DFT results

When an F atom (in HF, which has no bond to the surface; bonded to H) of reacted atomic F (turned into HF (with H from the slab, with no bond to the surface)) on 1 ML H(fcc)/Ru(0001) (coverage 0.99 per nm²) is calculated with r2SCAN on r2SCAN+rVV10 geometries (remark: other products may be lower; a charge-transfer final state, so the main line may lie higher), the Bader charge of F with the core hole (hole charge included) is -0.13 e and the core-hole-induced increase in the adsorbate's Bader electron count (overestimates CT) is 0.44.

When an F atom (bonded to Si of the surface; accepting an H bond from F) of reacted NF3 (split into N2 (with N from the slab, with no bond to the surface), 2 × F (on Si) and HF (with H from the slab, with no bond to the surface)) on Si3N4 (amorphous, 4.3 NH2 + 4.3 NH per nm²) (coverage 0.86 per nm²) is calculated with r2SCAN on r2SCAN+rVV10 geometries (remark: one small patch, and a learned potential made the glass; the surface is metastable, as it has a lower form; other products may be lower), the Q_Bader of F (ground state) is -0.86 e, the Bader charge of F with the core hole (hole charge included) is -0.07 e and the core-hole-induced increase in the adsorbate's Bader electron count (overestimates CT) is 0.16.

We ran r2SCAN on r2SCAN+rVV10 geometries on an F atom (in F5Mo; bonded to Mo, and to Ti of the surface; one of 4 alike) of the adsorbed product of the step MoF6 → MoF5* + F* on pristine TiN(100) (coverage 0.86 per nm²) (remark: the program warned about the relaxation's electronic state; may be in another magnetic state; the product may have lower forms) and found that its Q_Bader of F (ground state) is -0.72 e and its full span of initial-state F 1s XPS shifts within the set of like atoms (highest − lowest) is 0.08 eV.

We ran r²SCAN on fluorine substituting for oxygen in corundum (aluminium oxide) (charge -1, atom: F with 2 Al at 1.73 to 1.91 Å and 2 O at 2.23 to 2.26 Å, part of the defect) and found that its QTAIM atomic charge of F in the ground state is -0.97 e.